Compound  System  Theory  Remark  Result
Al(N(CH3)2)3I adsorbed on Al/Cu-terminated η2-CuAl(001) (axes b < c < a)  -  rev-vdW-DF2  -  shortest bond from adsorbate N to surface Al 2.05 Å; longest Al-N bond length within the adsorbate 1.98 Å; C-N bond length within the adsorbate 1.50 Å; Al-I bond length within the adsorbate 2.61 Å
Ru(Me-amd)2(CO)2 adsorbed on Al-terminated RuAl(100) precovered with 2.5 CH3 per nm²  1.61 nm² cell, Me-amd: N,N'-dimethylacetamidinate  rev-vdW-DF2  -  shortest bond from adsorbate N to surface Al 2.02 Å; shortest bond from adsorbate O to surface Al 1.96 Å; shortest bond from adsorbate C to surface Al 2.05 Å; longest Ru-N bond length within the adsorbate 2.34 Å; longest C-N bond length within the adsorbate 1.49 Å; longest C-C bond length within the adsorbate 1.51 Å
adsorbed N(CH3)2 on Al-terminated Al3Ti(110) carrying 8.6 pre-adsorbed C per nm²  periodic surface cell of 1.4 square nanometres  rev-vdW-DF2  the surface itself rearranges; the layer rearranges into a lower form than its reference; the layer has a lower arrangement that the search missed; may include a further rebuilding of the surface  shortest bond from adsorbate N to surface Al 2.01 Å; C-H bond length within the adsorbate 1.10 Å; longest C-N bond length within the adsorbate 1.49 Å
NH2 adsorbed on Al/Cu-terminated θ-CuAl2(101)  -  rev-vdW-DF2  -  shortest bond from adsorbate N to surface Al 1.88 Å; shortest bond from adsorbate N to surface Cu 2.08 Å; N-H bond length within the adsorbate 1.02 Å